Computed values

Calculations on a C atom (bonded to H, O and C, and to 2 Mo of the surface) of intact adsorbed butanal on O-covered Mo(110) (0.50 ML, threefold sites, 2×1) (adsorbate coverage of 0.89 per nm²) with r2SCAN on r2SCAN+rVV10 geometries yield an initial-state Bader charge of C (no core hole) of 0.18 e, a net Bader charge of the core-ionized carbon atom, core-hole charge included of -0.63 e and a ΔN$_{Bader}$ of the adsorbate (core-hole state minus ground state, overestimates charge transfer) of 0.74.